{"compound": "low-density a-InGaZnO4 model with ρ = 4.75 g·cm⁻³", "system": "In atom (bonded to 5 O; 3.22 Å from the defect) at interstitial H (charge -1; as H on metal; nearest metals Ga at 1.7 Å, In at 2.0 Å, In at 2.4 Å, In at 3.2 Å and Ga at 3.4 Å)", "method": "LAK on r²SCAN geometries", "remark": "such values missed their lab check, which had only other elements; a learned potential made the glass; usually not the lowest form at this charge", "indium-115 quadrupolar coupling C_Q [MHz]": -100}